DFT (LDA) predicts that orthorhombic In₄N₂SbAs (Pmm2, orthorhombic) (SL with (m, n) = (1, 1)) has a density of states within about 0.4 eV of the Fermi level of 0.279 states/eV per atom.

DFT (LDA) gives a 2D sheet of Ge₂Sb₂S₅ (bilayer, 180° twist, S above subsurface S) a calculated smallest direct gap of 0.485 eV.

DFT (PBEsol) predicts that orthorhombic CsSnClIBr (Pmmm, orthorhombic) (SL with (m, n) = (1, 1)) has an energy of formation of -1.27 eV per atom.

DFT (PBE) gives tetragonal ordered Ba₀.₅Sr₀.₅Te₀.₂₅Se₀.₇₅ (P4mm, tetragonal) (SL with (m, n) = (2, 2)) a hole mass (harmonic mean over directions) of 0.419 m_e.

revTPSS gives a sheet of HfSe2 (two layers, parallel, Se over Se) an ionization potential of 5.56 eV.

PET-OMat-S+D3(BJ) (machine-learned potential) gives a 2D sheet of CdSc₂Se₄ (bilayer, 0° twist, Se atop Sc) a binding energy of the two layers of 0.332 J/m².

PBE+D3(BJ) predicts that a 2D sheet of tin disulfide (two monolayers stacked with a 180° twist, sulfur above tin) has an electron affinity of 5.27 eV.

DFT (r2SCAN) predicts that a 2D sheet of indium monosulfide (two monolayers stacked with a 180° twist, sulfur above indium) has an electron affinity of 4.51 eV.

DFT (PBE) predicts that cubic Mn₂RhCo (Fm3̄m, cubic) (remark: doubtful: it includes the strain energy of another functional's geometry) has an energy of formation of -0.03 eV per atom.

r2SCAN+rVV10 gives monoclinic ordered Sn₀.₅Ge₀.₅S₀.₂₅Se₀.₂₅Te₀.₅ (Pm, monoclinic) (SL with (m, n) = (4, 4)) a hole mass (harmonic mean over directions) of 0.183 m_e.

PBE+D3(BJ) gives a 2D sheet of ScBiSe₂Te (untwisted bilayer, Te over deeper-lying Se) a lattice constant a of 4.045 Å, a mean distance to the nearest neighbour of 2.825 Å, a height between the outermost atoms of 16.52 Å and a spacing of the two layers' centres of 9.744 Å.

HSE06@PBE gives a sheet of ZrSSe (two layers, turned 180°, S over Se) (remark: doubtful) an electron affinity of 4.95 eV.

revTPSS gives orthorhombic TaVN₂ (Imm2, orthorhombic) (remark: doubtful: it includes the strain energy of another functional's geometry) an energy of formation of -1.21 eV per atom.

r2SCAN+SOC gives a 2D sheet of PbGeSe₂Te (two monolayers stacked with a 180° twist, selenium above tellurium) (remark: doubtful) a work function of 5.90 eV.

DFT (PBEsol) predicts that trigonal Cs₂PtC₂ (P3̄m1, trigonal) has an energy of formation of -0.05 eV per atom.

PET-OMat-S (machine-learned potential) gives ZrHf2PdSi4 (Pm) an energy of formation of -0.64 eV per atom.